Calculated properties

compound & space group & case & theory & remark & result \\
\hline
Mn substituting for Ni at the Σ5 (310)[001] symmetric tilt grain boundary in CsCl-type NiAl & - & 1.29 solute atoms per nm² & PBEsol + Landauer transport & the same calculation in r2SCAN missed its lab check on pure metals' clean boundaries; what a magnetic solute adds depends strongly on the functional; may not be converged & specific resistance, ↑ spin channel only 1.11 fΩ m²; RA of the spin-down channel alone 1.90 fΩ m² \\
near-interface Si dangling bond (back bonds: 2 Si, 1 O) in HfSiO4 on Si(001) & - & 0.7 Å into the Si from interface 1, the upper (001) face of Si against HfSiO4, total charge 0, reaction: Si• + H2 → Si-H + H & r2SCAN+rVV10 & one path at one site in one model; the released atom ends up bonded, not free; the same calculation in HSE06 missed its lab check & forward activation energy 0.64 eV \\
a shorted capacitor of tetragonal (P4mm) PbTiO3 (001) between Ir-ended IrAl(001) electrodes & - & 17 cation planes thick, ending in TiO2, CsCl-type IrAl strained to fit the film, abrupt single-domain model & r2SCAN+rVV10 & the same calculation in HSE06 missed its lab check; the electrode is strained by up to 8.3%; carriers spilled into the film in r2SCAN+rVV10, so barriers and fields reflect a pinned band edge, not the interface & Φ_n (P pointing away from the interface) 0.67 eV; n-type SBH (polarization into the interface) -0.26 eV; hole barrier Φ_h at the interface with negative bound polarization charge 1.33 eV; Schottky barrier for holes Φ_Bp (P toward the contact) 2.27 eV \\
indium gallium zinc oxide (InGaZnO4) & P2/m, monoclinic & substitutional P impurity at the O site, ordered-cation model, O site with local environment In×3, Zn×1, mean 2.12 Å, N↑ − N↓ equivalent to 1 μB at q = +4 and 0 μB at q = +3 & r²SCAN & it has rearranged away from the named sites; one charge is never the lowest (negative U); an unsure charge correction; one vibration describes it poorly; from an extrapolated curve; such values missed their lab check & S (q = +3, from the q = +4 geometry) 38 \\
columbium carbide (NbC) & Fm-3m, cubic & vacancy-mediated migration of Cu, C-site substitutional–vacancy pair, vacancy also on the C site & r²SCAN & not checked against measurements; activation energies built on it missed their lab check & migration barrier in all three dimensions 2.63 eV; energy of the highest solute–vacancy exchange transition state above the lowest-energy solute–vacancy pair 2.25 eV \\
fluorinated wurtzite-type ZnO(0001) terminated by 5.6 bridge-bonded F per nm², following 1:2 O-to-F exchange of 2.8 O per nm² & - & 1.08 nm² slab cell & RPBE//r2SCAN+rVV10 & a rebuilt layer, which a real surface needn't reach; the polar slab has an unscreened field & surface-modification-induced change in vacuum level relative to the electrostatic potential at the slab center 0.48 eV \\
bare TiN(100) surface & - & reaction [CH3O]* + Ru(EtCp)2 → EtCp* + [CH3O]Ru(EtCp) (Ru(EtCp)2 = bis(ethylcyclopentadienyl)ruthenium) at a full inhibitor layer of trimethoxy(phenyl)silane (bound by SiPh(OMe)3 → SiC8H11O2* + CH3O*; 1.1 per nm²), in-plane cell area 1.78 nm² & r2SCAN+rVV10 & not checked against measurements & ΔE, separated reactants → separated products 3.67 eV \\
diamond cubic Si & Fd-3m & interstitial Li, charge +1, Td symmetry & RPBE at r2SCAN's lattice & - & Li–Si separation averaged over 4 neighbours of the defect's lithium atom (64-site supercell, single-k-point sampling) 2.441 Å \\
fluorine incorporated in place of oxygen in the amorphous In2O3 network & - & O site originally coordinated by three In atoms at 2.07, 2.08 and 2.14 Å & DD-PBE0 & a learned potential made the glass; not checked against measurements; one site in one model & ΔE for filling V_O with ½F2 (q = 0 → +1, E_F = E_CBM, negative if favorable) -4.82 eV; ΔE for filling V_O with ½F2 (q = +2 → +1, E_F = E_CBM, negative if favorable) -4.29 eV \\
amorphous In-Ga-Zn oxide (In:Ga:Zn = 2:3:1) & - & O atom (bonded to 2 In and 1 Ga; 2.24 Å from the defect) at an O vacancy holding one H (charge +1; as H on metal; the missing O was bonded to 2 In, 1 Ga and 1 Zn; nearest metals Ga at 1.8 Å, In at 2.1 Å, Zn at 2.5 Å, In at 2.5 Å and In at 3.6 Å) & r²SCAN & not checked against measurements; a learned potential made the glass; without the cell's charged background, about 0.2 eV higher per unit of positive charge; with the core hole its sign may differ & initial-state contribution to the O 1s binding energy shift from the average over O atoms in the defect-free film 0.15 eV; initial-state O 1s core-level binding energy shift relative to the same atom in the defect-free structure 0.42 eV \\
missing O atom near the interface of amorphous Al2O3 with amorphous InGa3Zn2O8 & - & mixed Ga/Zn coordination (2 Ga, 1 Zn), 3.9 Å inside a-InGa3Zn2O8 from interface 2 & HSE06 & one site in one model; this method missed its lab check & isotropic Ga-69 hyperfine coupling constant of the atom with the largest spin density, charge state +1 1647.9 MHz \\
YNiC2 & Amm2, orthorhombic & crystal structure from r²SCAN, cell edges a, b, c in order of increasing length & r2SCAN+SOC + Boltzmann transport with a constant relaxation time & the same calculation in r2SCAN missed its lab check on Hall coefficients for a constant mean free path; the lattice has imaginary phonons at 295 K in one or more functionals; a component's sign depends on the scattering that is assumed; so anisotropic that a polycrystal's value can lie far from the mean & weak-field ordinary Hall coefficient at 295 K with the magnetic field along the a axis 31.3 ×10⁻¹⁰ m³/C; ordinary Hall coefficient R_0 at 295 K in a weak field parallel to b (negative for electron-like carriers) 0.363 ×10⁻¹⁰ m³/C; low-field ordinary Hall coefficient R_H at 295 K for B ∥ c 0.866 ×10⁻¹⁰ m³/C; ordinary ⟨R_H⟩ (295 K, B → 0, orientation average) 10.9 ×10⁻¹⁰ m³/C \\